Computed values

| Compound | System | Method | Remark | top-minus-bottom electron barrier asymmetry at D = 0, expressed as a voltage [V] |
|---|---|---|---|---|
| a shorted capacitor of polar (Pca21) Hf0.5Zr0.5O2 (001) between N-ended TiN(111) electrodes | 8 cation planes thick, ordered alloy, rock-salt TiN strained to fit the film, abrupt single-domain model, polarization counted from cubic fluorite, with 1/2 O added and 1/2 H added for each outermost cation at its top interface | r²SCAN+rVV10 | not checked against measurements; an electrode reconstructed; such voltages were far off in lab checks, mostly with the wrong sign | -0.37 |
| short-circuited CoSi2(001)/Hf0.5Zr0.5O2(001)/CoSi2(001) capacitor with a ferroelectric Pca2_1 film and Si-terminated electrodes | 8 cation planes thick, ordered alloy, fluorite-type CoSi2 strained to fit the film, abrupt single-domain model, polarization counted from cubic fluorite, with 1/2 O removed and 1/2 F added for each outermost cation at its top interface | TASK on r²SCAN+rVV10 geometries | not checked against measurements; the electrode is strained by up to 5.1%; such voltages were far off in lab checks, mostly with the wrong sign | -0.03 |
| FE PbTiO3 (tetragonal, P4mm, (001) orientation) between the Ni-terminated faces of two NiAl(001) electrodes shorted together | TiO2-terminated bottom, PbO-terminated top, 16 cation monolayers, CsCl-prototype NiAl electrodes strained to match the film, abrupt single-domain supercell | PBEsol on r²SCAN+rVV10 geometries | not checked against measurements; carriers spilled into the film in r2SCAN+rVV10, so barriers and fields reflect a pinned band edge, not the interface; such voltages were far off in lab checks, mostly with the wrong sign | 0.49 |
| (0001)-oriented wurtzite AlN between short-circuited titanium-terminated TiN(111) electrodes | 8 cation planes thick, rock-salt TiN strained to fit the film, abrupt single-domain model, with 1/3 N removed for each outermost cation at its top interface | RPBE on r²SCAN+rVV10 geometries | not checked against measurements; sensitive to spin; such voltages were far off in lab checks, mostly with the wrong sign | -0.72 |
| a shorted capacitor of polar (Pca21) Hf0.5Zr0.5O2 (001) between Mo(110) electrodes | 8 cation planes thick, ordered alloy, bcc Mo strained to fit the film, single domain, polarization counted from cubic fluorite, with Si in place of all the outermost cations at its top interface | RPBE on r²SCAN+rVV10 geometries | not checked against measurements; an interface reacted; such voltages were far off in lab checks, mostly with the wrong sign | -0.14 |
| orthorhombic (Pca2_1) HfO2(111) ferroelectric capacitor with Ru(0001) electrodes at zero bias | 6 cation planes thick, hcp Ru strained to fit the film, abrupt single-domain model, polarization counted from cubic fluorite, with 1/2 H added for each outermost cation at its top interface | PBEsol on r²SCAN+rVV10 geometries | not checked against measurements; such voltages were far off in lab checks, mostly with the wrong sign | 0.01 |
| a shorted capacitor of polar (Pca21) HfO2 (001) between Mo(110) electrodes | 8 cation planes thick, bcc Mo strained to fit the film, abrupt single-domain model, polarization counted from cubic fluorite, with 1/2 O added for each outermost cation at its top interface | LDA on r²SCAN+rVV10 geometries | not checked against measurements; such voltages were far off in lab checks, mostly with the wrong sign | -0.34 |
| Pt(111)/wz-Al0.67Sc0.33N(0001)/Pt(111) heterostructure under short-circuit conditions | 8 cation planes thick, ordered alloy with zigzag chains of the rarer cation, fcc Pt strained to fit the film, abrupt single-domain model, with Al in place of the metal of the electrode's first plane at its top interface | LDA on r²SCAN+rVV10 geometries | not checked against measurements; an electrode reconstructed; such voltages were far off in lab checks, mostly with the wrong sign | -0.23 |